DFT results

We ran r²SCAN on an unrelaxed geometry taken from a crystal on gaseous Co(C12H28NP2Se2)2 (C12H28NP2Se2 has SMILES CC(C)P(=[Se])(N=P([Se-])(C(C)C)C(C)C)C(C)C) (from the crystal with space group P-1, 2 formula units per primitive cell) and found that its energy of the S = 1/2 state relative to the S = 3/2 state is 77 kJ/mol and its energy of the S = 5/2 state relative to the S = 3/2 state is 384 kJ/mol.